Formula  Space group  System  Theory  Remark  Result
NiAl  Pm-3m  Ta on Al's site  DFT (r2SCAN)  -  point-defect relaxation volume from a 216-site supercell calculation 7.1 Å³; separation between the defect atom and its nearest Ni neighbour 2.50 Å; Bader net charge of the tantalum atom forming the defect 1.14 e
initially bare Cu(110), after adsorbing 8.4 I per nm²  -  removal of one surface atom as CuI(g), 0.72 nm² cell  RPBE//r2SCAN+rVV10  not checked against measurements; a rebuilt layer, which a real surface needn't reach; an upper bound  energy of removal at the most favourable site found, using surface ligands where any are needed 1.02 eV
OH-terminated amorphous SiO$_2$ (4.1 OH nm⁻²)  -  reaction OH* + benzotriazole → C6H4N3* + H2O, in-plane cell area 1.45 nm², pressure of the gas 10 Pa  transition-state theory on optB88-vdW//r2SCAN+rVV10  r2SCAN+rVV10 missed its lab check on sticking probabilities; one patch of a glass that a learned potential made; the slab has a lower form  log10 of net reaction events per site per second at 150 °C, disregarding competing reactions -3.2; log10 of net reaction events per site per second at 250 °C, disregarding competing reactions -0.2; log10 of net reaction events per site per second at 350 °C, disregarding competing reactions 0.1; log10 of net reaction events per site per second at 450 °C, disregarding competing reactions -0.2
the aqueous oxidation of the Si-Ge bond of SiH2(OH)-Ge(GeH3)3 (a cluster model of SiGe) by peracetic acid  -  3 further explicit waters, etchant at 1 mol/L, multistep oxidation  ωB97M-V/SMD//B3LYP-D4  this method missed its lab check  G(reactant complex) − G(separated reactants) at 25 °C 14.9 kJ mol⁻¹; free-energy difference at 25 °C (first intermediate, an adduct, minus separated reactants) 64.6 kJ mol⁻¹; G(INT2, adduct) − G(separated reactants) at 25 °C 30.2 kJ mol⁻¹; Gibbs energy of the third transition state relative to the separated reactants (Si-O forms, Ge-O forms, Si-Ge breaks and O-O breaks, 25 °C) 73.6 kJ/mol; ΔG of the product complex vs. separated reactants (25 °C) -430.5 kJ mol⁻¹
gas-phase reaction S(OiPr)2 → SH(OiPr) + Me2CO  -  -  PBE0-D3(BJ)  -  transition-state imaginary wavenumber (magnitude) 458 1/cm; d$_{TS}$(C-H), breaking bond 1.298 Å; d$_{TS}$(S-O), breaking bond 2.080 Å; forming S-H bond length in the transition state 1.672 Å
N + Ni system (two neutral atoms in free space)  -  lowest-energy state found, zero impact parameter, as a function of c.m. collision energy  scalar-relativistic PBE0  not checked against measurements  closest-approach distance at 1 eV 1.269 Å; closest-approach distance at 3 eV 1.208 Å; closest-approach distance at 10 eV 1.084 Å; closest-approach distance at 30 eV 0.916 Å; closest-approach distance at 100 eV 0.709 Å; closest-approach distance at 300 eV 0.538 Å
Ti substituting for Co at the Σ11 (113)[1-10] symmetric tilt grain boundary in fluorite CoSi$_2$  -  solute coverage of 1.07 nm⁻²  DFT (r2SCAN)  -  minimum Ti-Si distance 2.47 Å; minimum Ti-Co distance 2.72 Å; GB expansion along the plane normal, referenced to the clean GB 0.02 Å
uncovered (0001) face of cobalt  -  F atom (in F5Mo; bonded to Mo, and to Co of the surface; F-Mo 2.04 Å, F-surface Co 2.02 Å; one of 2 alike) of reacted MoF6 (split into F5Mo (on Co) and F (on Co)), areal coverage of 1.19 per square nanometer  PBEsol ΔSCF on r2SCAN+rVV10 geometries  its lab check passed, but had no case like this; other products may be lower  F 1s XPS peak position on a Fermi-referenced binding-energy scale calibrated with one measured line 683.71 eV
Y + Hg system (two neutral atoms in free space)  -  lowest electronic state found, unrestricted calculation  scalar-relativistic CCSD(T)  unlike r2SCAN's  number of unpaired electrons (n$_α$ − n$_β$) at r = 0.4 Å 1; number of unpaired electrons (n$_α$ − n$_β$) at r = 2.4 Å 1
trigonal Te  P3$_1$21  substitutional P impurity (P$_{\mathrm{Te}}$), atoms exchanged with reservoirs of the pure elements  rev-vdW-DF2 with HSE06 band edges  an unsure finite-size correction; not checked against measurements  formation energy for E$_F$ in the middle of the band gap 0.77 eV; q minimizing the formation energy E$_f$(q) at E$_F$ = E$_g$/2 above the VBM -1 e
ZrO$_2$:Sc,F (P21/c monoclinic) with 6.25% cation-site Sc and 3.12% anion-site F  -  no applied stress, one SQS realization with cell contents Zr$_{30}$Sc$_2$O$_{62}$F$_2$  HSE06 on r2SCAN+rVV10 geometries  not checked against measurements  highest occupied level relative to that of the polar Pca2_1 phase, aligned at the anions -0.01 eV; lowest unoccupied level relative to that of the polar Pca21 phase, aligned at the anions -0.25 eV
amorphous multicomponent oxide with In, Ga and Zn cations in a mole ratio of 4:1:1  -  O atom (neighbours Ga at 1.85 Å (which has 5 O), In at 2.03 Å (4 O), In at 2.14 Å (6 O)), defect-free, melt-quenched sample 2, broadened by 1 eV, energy scale aligned to the experimental peak of ZnO  r2SCAN with half a core hole  such values missed their lab check; a learned potential made the glass  oxygen K-edge XAS onset (0.25 Mb cross-section threshold) 531.87 eV; center of mass of the O K-edge XAS spectrum between 528 and 548 eV 538.70 eV; energy position of peak 1 of 3 in the O K-edge X-ray absorption near-edge structure 534.6 eV; O K-edge XAS peak position (peak 2 of 3) 537.8 eV; O K-edge XANES peak position (peak 3 of 3) 539.8 eV